Simulation summary

At the PBEsol level, In2SbAs (P4/nmm) (2 + 2 superlattice) shows a K_0 of 62 GPa.
According to HSE06, AlGaN2 (P3m1, trigonal) (3 + 3 superlattice) has a K_0 of 214 GPa.
At the PBEsol level, galena (PbS) shows a K_0 of 60 GPa. In the lab, PbS (Fm-3m) shows a bulk modulus of 58.6 GPa (galena, single crystal, 298 K, adiabatic).
According to BEEF-vdW, Rb2SrCaP2 (P-4m2, tetragonal) has a K_0 of 21 GPa.
According to SevenNet-0 (machine-learned potential), NaCuMnTeSe (P3m1) (1 + 1 superlattice) has a K_0 of 32 GPa.
According to PBEsol, Ti2Au (I4/mmm, tetragonal) has a K_0 of 150 GPa.
According to MACE-MPA-0 (machine-learned potential), Fe2Co4AlGa (P4/nmm, tetragonal) (2 + 2 superlattice) has a K_0 of 214 GPa.
At the PET-OMat-S (machine-learned potential) level, TaWRh4Ni2 (Amm2, orthorhombic) (1 + 1 superlattice) shows a K_0 of 254 GPa.